Calculated properties

With r²SCAN + T-matrix and Boltzmann transport, we obtain for Ga_C in carbon (Fd-3m, cubic) (charge -1, no free-carrier scattering, 1e20 defects/cm³) (remark: this method missed its lab check on dopants that give free carriers) a mean phonon-defect scattering rate from the mass change alone (4 THz) of 1.3 ns⁻¹, a mean phonon-defect scattering rate from the mass change alone (6 THz) of 11 ns⁻¹, a mean phonon-defect scattering rate from the mass change alone (8 THz) of 100 ns⁻¹, a mean phonon-defect scattering rate from the mass change alone (12 THz) of 260 ns⁻¹, a mean phonon-defect scattering rate from the mass change alone (16 THz) of 76 ns⁻¹ and a mean phonon-defect scattering rate from the mass change alone (24 THz) of 75 ns⁻¹.